First-principles data

PW91 gives rhombohedral ordered ZnS0.5Se0.5(11-20) (space group R3m, no. 160) (5.8 Å slab) (remark: doubtful: it includes the strain energy of another functional's geometry) a surface energy of 0.4 J/m2. DFT (PBE) gives trigonal PtAu2Cu9(0001) (space group P-3m1, no. 164) (12.8 Å slab) (remark: doubtful: it includes the strain energy of another functional's geometry) a surface energy of 1.4 J/m2. DFT (PBEsol) predicts that the (100) surface of CaMnFeAs2 (space group I-4m2) (5.7 Å film) has a density of states within about 0.2 eV of the Fermi level of 0.745 states/eV per atom, a spin polarisation near the Fermi level of 6.24 % and a largest spin moment on one atom of 2.867 μB. LAK predicts that V_Hf^0 in FeB-type HfSi (space group Pnma, no. 62) (32-atom simulation cell, Si-rich chemical potentials) (remark: doubtful: it includes the strain energy of another functional's geometry) has a formation energy of 2.0 eV. PBEsol+D3(BJ) predicts that monoclinic ordered SnS1.5Te0.25Se0.25 (space group Pm, no. 6) has an energy of mixing from Sn2S3Se and Sn2S3Te in the P21/m structure of 6.381 meV/atom. MACE-MPA-0 (machine-learned potential) gives Mn_Zr in B2 ZrRu (space group Pm-3m, no. 221) (1 out of 16) a substitution energy of 1.5 eV. As measured, ScAlO3 (orthorhombic perovskite, Pnma) has a bulk modulus of 218 GPa (298 K). rigid-ion Morse (force field) predicts that rhombohedral ScAlO3 (space group R-3, no. 148) has a bulk modulus of 238 GPa. Experiment gives W (Im-3m) a mean surface energy of 2.9 J/m². RPBE gives cubic W(111) (space group Im-3m, no. 229) (10.1 Å slab) (remark: doubtful: it includes the strain energy of another functional's geometry) a surface energy of 3.5 J/m2. MACE-MPA-0 (machine-learned potential) predicts that monoclinic SnSi7Ge3C5 (space group Cm, no. 8) has a volume of 15 Å³/atom. DFT (PBE) gives trigonal Fe2PtNi9 (space group P-3m1, no. 164) a magnetic moment of 1.0 μB/atom. PBE+SOC gives a (0001) film of Zr (about 8 Å thick) a density of states within about 0.2 eV of the Fermi level of 1.367 states/eV per atom. DFT (PBE) predicts that Si substituting for Al (site 1 of 3) in InAl3O6 (space group R3) (1 in 12) has a calculated widest gap near the Fermi level of 3.138 eV and a calculated gap between filled and empty levels of 0.000 eV.